crystal & symmetry & system & method & remark & result \\
\hline
monoclinic TiSn$_9$O$_{20}$ & C2/m & - & r2SCAN's bands fitted to HSE06's (with spin-orbit coupling) & - & energy gap E$_g$ of the band structure used, at the HSE06+SOC level 3.36 eV \\
YAlGeO5 & Pbam & - & DD-r2SCANH with spin-orbit coupling & - & DD-r2SCANH minimum direct gap minus fundamental gap 0.00 eV \\
orthorhombic SrO$_3$ & Aea2 & temperature: 300 & Boltzmann equation in the hybrid HSE06 & - & average phonon broadening relative to mode frequency at 300 K from the BTE with the HSE06 hybrid functional 11.69 % \\
monoclinic NiTi$_2$O$_5$ & C2/c & - & Boltzmann equation in r2SCAN+U & without scattering by spins & lattice thermal conductivity anisotropy κ$_{max}$/κ$_{min}$ at 300 K (r2SCAN+U, BTE) 1.16; r2SCAN+U BTE phonon thermal conductivity κ$_{ph}$ in the direction of poorest heat conduction at 300 K 8.15 W/m·K; κ$_l$,avg at T = 300 K from r²SCAN+U 8.66 W/m·K \\